Computed values

Rh₂NiIn₄ [I4/mmm] | optB86b-vdW | density of states within about 0.2 eV of the Fermi level 0.543 states/eV per atom
ErMnNi₄ [F-43m] | DFT-HSE06 | density of states within about 0.2 eV of the Fermi level 0.346 states/eV per atom | spin polarisation near the Fermi level -39.52 % | largest spin moment on one atom 4.296 μB
Y2ZnAl3 [P3m1], on the lattice of Y2ZnGa3 | HSEsol+SOC | density of states within about 0.2 eV of the Fermi level 0.392 states/eV per atom
Zr₄CN₃ [P2/m] | DFT-HSE06 | density of states within about 0.2 eV of the Fermi level 0.239 states/eV per atom
Ir₃Ga₂B [Pmm2] | HISS+SOC | density of states within about 0.2 eV of the Fermi level 0.191 states/eV per atom
Ta₅Mn [P4/mmm] | DFT-HSE06 | density of states within about 0.2 eV of the Fermi level 0.708 states/eV per atom
RuIr₅ [Cmmm], +3% (001) biaxial strain | DFT-HSE06 | density of states within about 0.2 eV of the Fermi level 0.681 states/eV per atom | energy relative to the unstrained cell 52.08 meV/atom | mean in-plane stress, positive in tension 19.02 GPa
HfRuVN₃ [Imm2], cell parameters taken from HfTiVN₃ | TM | density of states within about 0.2 eV of the Fermi level 0.583 states/eV per atom | spin polarisation near the Fermi level 63.14 % | largest spin moment on one atom 1.300 μB
HfAl₂Mn₃ [P4/mmm] | LDA (VWN) | density of states within about 0.2 eV of the Fermi level 1.314 states/eV per atom | spin polarisation near the Fermi level -37.16 %
AgY₂ [P4/mmm] | HSEsol+SOC | density of states within about 0.2 eV of the Fermi level 0.860 states/eV per atom
ScTa₃Nb₄ [P4/mmm] | DFT-PBEsol | density of states within about 0.2 eV of the Fermi level 1.520 states/eV per atom
Rh3PtGa2 [P2/m] | r2SCAN+SOC | density of states within about 0.2 eV of the Fermi level 0.653 states/eV per atom
TaPt [Cmcm] | BEEF-vdW | density of states within about 0.2 eV of the Fermi level 0.982 states/eV per atom | mean Fermi velocity 3.367 10⁵ m/s | shear modulus (Hill average) 48.92 GPa | Young's modulus (Hill average) 136.9 GPa | Poisson's ratio (Hill average) 0.400 | longitudinal speed of sound in a polycrystal 3.989 km/s
TiAg2Sb [P4/mmm] | DFT-r2SCAN | density of states within about 0.2 eV of the Fermi level 0.564 states/eV per atom | mean Fermi velocity 3.924 10⁵ m/s | Drude plasma energy (mean over directions) 3.680 eV | Drude plasma energy (in the basal plane) 4.208 eV | Drude plasma energy (along c) 2.284 eV | resistivity times mean free path, ρλ (mean over directions) 15.72 10⁻¹⁶ Ω m²
Ag₃Sn₄ [R-3m] | WC | density of states within about 0.2 eV of the Fermi level 0.449 states/eV per atom
TaMoCSe₂ [P3m1] | DFT (LDA) | density of states within about 0.2 eV of the Fermi level 0.361 states/eV per atom
VRuCoSi₃ [R3m], -2% (0001) biaxial strain | AM05 | density of states within about 0.2 eV of the Fermi level 0.568 states/eV per atom
Nb [Cccm] | SOGGA | density of states within about 0.2 eV of the Fermi level 1.062 states/eV per atom
CaScZn₄ [Pmmm], +2% (001) biaxial strain | r2SCAN+D3(BJ) | density of states within about 0.2 eV of the Fermi level 0.529 states/eV per atom | energy relative to the unstrained cell 6.183 meV/atom | mean in-plane stress, positive in tension 2.601 GPa
MnPd₇ [Fm-3m] | DFT (LDA) (remark: not the ground state) | density of states within about 0.2 eV of the Fermi level 1.412 states/eV per atom | largest spin moment on one atom 3.823 μB
VNbCSn [P-3m1] | rev-vdW-DF2 | density of states within about 0.2 eV of the Fermi level 0.555 states/eV per atom
RuPdNi₂ [P4/mmm], cell parameters taken from MnPdNi₂ | DFT (LDA) | density of states within about 0.2 eV of the Fermi level 1.519 states/eV per atom | mean Fermi velocity 2.890 10⁵ m/s | largest spin moment on one atom 0.000 μB
ordered Hf₂Ge₀.₅Si₀.₅ [I422] | DFT-HSE06 | density of states within about 0.2 eV of the Fermi level 0.349 states/eV per atom
PdAlO₂ [R-3m] | mBEEF | density of states within about 0.2 eV of the Fermi level 0.102 states/eV per atom
BaAgGa₆ [P4/mmm] | DFT-HSE06 | density of states within about 0.2 eV of the Fermi level 0.271 states/eV per atom
CoSi [Pnma], -2.4% biaxial strain in the (001) plane | DFT-r2SCAN | density of states within about 0.2 eV of the Fermi level 0.396 states/eV per atom | energy relative to the unstrained cell 15.46 meV/atom | mean in-plane stress, positive in tension -9.494 GPa
ZrAuZn₄ [P6/mmm] | r2SCAN+SOC | density of states within about 0.2 eV of the Fermi level 0.384 states/eV per atom
BaAg₂NbS₄ [I222] | AM05 | density of states within about 0.2 eV of the Fermi level 0.677 states/eV per atom
TaNb₂Cr₂Mo [Cmmm], -1.2% (010) biaxial strain | DFT-r2SCAN | density of states within about 0.2 eV of the Fermi level 0.747 states/eV per atom | energy relative to the unstrained cell 4.631 meV/atom | mean in-plane stress, positive in tension -4.232 GPa
In₂H₂IBr₃ [P3m1], cell parameters taken from Sc₂H₂IBr₃ | rVV10 | density of states within about 0.2 eV of the Fermi level 0.264 states/eV per atom
BaCdIn3 [I-4m2] | DFT (LDA) | density of states within about 0.2 eV of the Fermi level 0.350 states/eV per atom
PtPb3SeTe3 [R3m] | DFT-r2SCAN | density of states within about 0.2 eV of the Fermi level 0.410 states/eV per atom